DFT results

| Compound | Symmetry | Case | Theory | Result |
|---|---|---|---|---|
| NbSnS$_{2}$Se$_{2}$ | P$\bar{3}$m1 | (0001) in-plane biaxial strain of -1.2% | r²SCAN+D3(BJ) | a 3.540 angstrom; c-axis length 12.20 angstrom; theoretical density 5.438 g cm⁻³; mean nearest-neighbor separation 2.573 angstrom; shortest Nb–neighbor distance in the first coordination shell 2.607 angstrom; d$_{max}$ from Nb to its first coordination shell 2.607 angstrom |
| BaPt2Cu4 | I4/mmm | - | r2SCAN | enthalpy of formation -0.19 eV atom⁻¹ |